a-InGaZnO$_4$ at a low density of 5.53 g/cm³, H atom (of a hydroxyl; nearest O at 1.033 and 1.51 Å; its O has Ga at 1.86 Å (which has 4 O), Ga at 1.90 Å (4 O)) at interstitial H (charge +1; as a hydroxyl; nearest metals Ga at 2.3 Å, Ga at 2.3 Å, Zn at 2.5 Å, In at 2.9 Å and In at 3.0 Å) by HSE06 on r²SCAN geometries (remark: such values missed their lab check, which had only other elements; a learned potential made the glass; includes a lasting rearrangement of the glass) → ²H quadrupolar coupling constant (C_Q) 0.125 MHz, quadrupole asymmetry parameter η 0.28
α-quartz silica (P3$_2$21), (Zr$_\text{Si}$ + V$_\text{O}$) complex, charge +2, atom: O with 1 Si at 1.62 Å and 1 Zr at 1.94 Å, 1.9 Å from the defect by PBEsol ΔSCF on r²SCAN geometries (remark: such values missed their lab check; an unsure alignment) → ΔBE(O 1s) vs. defect-free bulk 0.43 eV
4H-SiC (space group P6₃mc) in which Ga replaces 6.25% of the C atoms (3.0×10²¹ cm⁻³), periodic array of neutral dopants, site beside 4 Si (hexagonal), at the undoped r2SCAN lattice, site symmetry 3m, no spin-orbit coupling by TASK on r²SCAN geometries (remark: not checked against measurements; another form is close in energy, and other methods may prefer it; the valence band edge is ill-defined) → calculated mean energy of the second-lowest majority-spin impurity band in the gap (above the valence band edge) 1.63 eV, calculated bottom of the second-lowest majority-spin impurity band in the gap (above the valence band edge) 0.60 eV, calculated top of the second-lowest majority-spin impurity band in the gap (above the valence band edge) 2.47 eV, filling of the second-lowest majority-spin impurity band in the gap 77 %, share on Ga of the second-lowest majority-spin impurity band in the gap 37 %, 2nd-lowest majority-spin in-gap IB weight on Ga's neighbors 30 %
O-loss channel forming TaCl⁻ in DEA to gaseous TaOCl by ωB97M-V//ωB97X-D3(BJ) (remark: not checked against measurements; a ground state's spin is unsure; spin-contaminated; lacks the spin-orbit correction) → 0 K thermochemical threshold energy 6.86 eV
diamond cubic Si (Fd-3m), Au on Si's site next to interstitial H, charge -1, spin 1/2, about C1 symmetry, nucleus: Si with 3 Si at 2.32 to 2.35 Å, 1 Au at 2.45 Å and 1 H at 2.62 Å, with the most spin by DFT-HSE06 → integrated spin magnetization in the atom's Voronoi volume 0.216 electrons, s-orbital spin population in the atom's PAW sphere 0.014 electrons, atomic p spin population ρ$_p$ (PAW sphere) 0.084 electrons, d contribution to the site's PAW-sphere spin magnetisation 0.001 electrons
L12 ScIr3 (Pm-3m) by DFT-PBEsol (remark: not checked against measurements) → product of bulk resistivity and electron mean free path, ρ₀λ, for constant mean free path 6.01 ×10⁻¹⁶ Ω m²
a-In–Ga–Zn–O with cation ratio In:Ga:Zn = 1:2:1, In atom (neighbours O at 2.13, 2.18, 2.20, 2.22 and 2.46 Å; nearest metal Zn at 3.15 Å; 1.93 Å from the defect) with the most spin in its sphere at an O vacancy (charge +1; the missing O was bonded to 1 In, 1 Ga and 1 Zn; nearest metals In at 1.9 Å, Zn at 2.0 Å, Ga at 2.7 Å, Zn at 3.4 Å and Ga at 3.5 Å) by DFT-r2SCAN (remark: not checked against measurements; a learned potential made the glass; it may ionize in a larger cell; this method's Ga and In couplings were 30 to 70% too small in two measured radicals; the isotropic part lacks core polarization; this form is never the stable one in HSE06) → ¹¹⁵In isotropic hyperfine coupling constant 3721 MHz, ¹¹⁵In hyperfine interaction along the principal axis of weakest coupling 3656 MHz, middle eigenvalue of the In-115 hyperfine matrix (ordered by magnitude) 3657 MHz, ¹¹⁵In hyperfine coupling tensor principal component (largest in magnitude) 3852 MHz
gaseous Htriaz, name: 1,3-diisopropyltriazene by ωB97M-V//ωB97X-D3(BJ) → vertical ionisation energy (VIE) 8.57 eV
baddeleyite-type hafnium oxide, Rh$_\text{Hf}$ center, net spin 3 μB at charge +2 and 2 μB at charge +1 by DFT-HSE06 (remark: the same atoms are lower as another defect; the spin is unsure; the host also self-traps holes; such barriers missed their lab check, and real ones can be far lower) → classical barrier for hole capture at charge state +1 (configuration-coordinate diagram) 0.12 eV
clean TiN (100) facet, reaction [C4H9S]* + Ru(chd)(CO)3 → [C4H9S]Ru(chd)(CO)2* + CO (Ru(chd)(CO)3 = tricarbonyl(1,3-cyclohexadiene)ruthenium) at a full inhibitor layer of butanethiol (bound by BuSH → C4H9S* + ½ H2; 5.6 per nm²), less one molecule per cell,, 1.78 nm² cell, gas at 10 Pa by transition-state theory on optB88-vdW//r²SCAN+rVV10 (remark: not checked against measurements; a higher saddle may lie on the way; an unconfirmed saddle; other bonds change too; the reference layer relaxed to a lower form; with estimated vibrations) → log10 of net reaction events per site per second at 150 °C, disregarding competing reactions -26.8, log10 of net reaction events per site per second at 250 °C, disregarding competing reactions -22.2, log10 of net reaction events per site per second at 350 °C, disregarding competing reactions -19.1
gas-phase dissociation SiHMeCl2⁻ → SiHMeCl⁻ + Cl by ωB97M-V//ωB97X-D3(BJ) (remark: not checked against measurements; the ion is at best metastable) → ΔE$_{diss}$(0 K) 3.20 eV
free pair of neutral xenon and lutetium atoms, lowest electronic state found, spin-unrestricted by scalar-relativistic r²SCAN → net number of unpaired electrons at 0.5 Å 1, net number of unpaired electrons at 0.6 Å 1, net number of unpaired electrons at 0.7 Å 1, net number of unpaired electrons at 0.8 Å 1, net number of unpaired electrons at 0.9 Å 1, net number of unpaired electrons at 1 Å 1
amorphous InZnO_x (In/Zn = 5/1), In atom (neighbours O at 2.13, 2.14, 2.17, 2.22, 2.26 and 2.27 Å; nearest metal In at 3.14 Å; 3.04 Å from the defect) at interstitial H (charge 0; as H on metal; nearest metals Zn at 1.9 Å, Zn at 2.8 Å, Zn at 3.0 Å, In at 3.0 Å and In at 3.1 Å) by DFT-r2SCAN (remark: a learned potential made the glass; this method's Ga and In couplings were 30 to 70% too small in two measured radicals; the isotropic part lacks core polarization; this form is never the stable one in HSE06) → ¹¹⁵In isotropic hyperfine coupling constant -42.7 MHz, ¹¹⁵In hyperfine interaction along the principal axis of weakest coupling -41.8 MHz, middle eigenvalue of the In-115 hyperfine matrix (ordered by magnitude) -42.5 MHz, ¹¹⁵In hyperfine coupling tensor principal component (largest in magnitude) -43.8 MHz
layered hexagonal (held flat) AlN with Zn on 12.5% of the cation sites and Hf on 12.5% of the cation sites, stress-free, one quasi-random Al36Zn6Hf6N48 cell by HSE06 on r²SCAN+rVV10 geometries (remark: not checked against measurements) → valence band edge relative to the wurtzite VBM, with levels aligned at the anions 0.92 eV, lowest unoccupied level relative to that of the wurtzite phase, aligned at the anions 0.30 eV
reaction of surface-bound MoF$_6$ with one hydrogen adatom that leaves MoF$_5$ and HF adsorbed on the Mo/N-terminated (001) face of beta-phase Mo$_2$N by r²SCAN+rVV10//rev-vdW-DF2 (remark: this method puts whole depositions too far uphill; may include the slab's own magnetism) → reaction energy with each species adsorbed separately -0.76 eV
the aqueous conversion of [Al(C4H4O6)(H2O)4]⁺ (octahedral, singlet, ligand bound by 1 alcohol O and 1 carboxyl O, protonated at alcohol O and carboxyl O) to [Al(C4H4O6)(H2O)5]⁺ (octahedral, singlet, ligand bound by 1 carboxyl O, protonated at alcohol O ×2), balanced by liquid water; ligand, in any protonation state: L-tartrate by ωB97M-V/SMD//B3LYP-D4 with no outer waters (remark: not checked against measurements) → standard Gibbs free energy change at 25 °C 19.3 kJ/mol
Σ3 (111)[1$\bar{1}$0] symmetric tilt CSL boundary in CsCl-type RhAl with Al substituted by Ni, one solute atom per 0.61 nm² by RPBE (remark: not checked against measurements; the fracture surfaces are metastable) → Rice-Wang change in cleavage work per impurity atom (negative when embrittling), impurity left in place on cleavage 0.58 eV
Pca2_1 HfO$_2$:(Al,Ti) with 6.25% Al and 3.12% Ti on the cation sublattice and 1.56% charge-compensating V_O on the O sublattice, stress-free, one quasi-random Hf29Al2TiO63 cell, uniform polarization reversal through the tetragonal structure by r²SCAN+rVV10 (remark: the tetragonal structure is distorted) → volume per cation site (TS) 33.04 Å^3, calculated energy band gap (at the transition state) 3.50 eV
the second transition state in the aqueous cleavage of the Ge-O bond of GeH2(SiH3)-OH (a cluster model of SiGe) by F⁻, 3 further explicit waters, etchant at 1 mol/L, associative path; at this point: H transfer by B3LYP-D4/C-PCM → length of the Ge–O bond to the leaving group 2.242 angstrom, magnitude of the imaginary wavenumber 308 1/cm
LiRhAl2 (Fm-3m), averaged over orientations, single crystal with fully diffuse surfaces by RPBE + a Boltzmann size-effect model (remark: not checked against measurements; its bulk resistivity comes from a calculation that missed its lab check) → film resistivity ρ at t = 5 nm, T = 295 K 17.4 μΩ·cm, film resistivity ρ at t = 10 nm, T = 295 K 13.4 μΩ·cm, film resistivity ρ at t = 20 nm, T = 295 K 11.2 μΩ·cm, film resistivity ρ at t = 50 nm, T = 295 K 9.98 μΩ·cm
O interstitial at the asymmetric 77° (9 $\bar{5}$ $\bar{4}$ $\bar{3}$)/($\bar{3}$ 8 $\bar{5}$ $\bar{7}$) grain boundary in hcp Ru, site ranked 10 of 116 from the most stable by a learned potential, 1.09 solute atoms per nm² by DFT-r2SCAN (remark: not checked against measurements) → ΔE$_{seg}$ (reference: solute at its most stable site in bulk Ru, negative = favourable) -1.96 eV
3C-silicon carbide, Ni$_\text{i}$ center, with the pure elements as reservoirs by r²SCAN with HSE06 band edges (remark: a lower state may be missing; not checked against measurements) → formation energy with the Fermi level at midgap 3.71 eV, preferred defect charge q with the electron chemical potential at mid-gap 0.00 e
polar orthorhombic (Pca21) Hf$_{0.5}$Zr$_{0.5}$O$_2$, (111) film at 0% biaxial strain, one quasi-random Hf16Zr16O64 cell by r²SCAN+rVV10 (remark: not checked against measurements) → cell length a 5.249 angstrom, lattice constant b 5.041 angstrom, c 5.063 angstrom
dissociation step O$_2$(a) → 2 O(a) over Ir(111) with an adlayer of 1.9 CH$_2$CHCH$_2$ per nm², 1.03 nm² cell by harmonic transition-state theory on RPBE//rev-vdW-DF2 → log10 k$_f$(200 °C) in s⁻¹ 12.0, log10 k$_f$(300 °C) in s⁻¹ 12.2, log10 k$_f$(400 °C) in s⁻¹ 12.3, log10 of the reverse rate constant in s⁻¹ at 300 °C, per site at unit coverages -5.2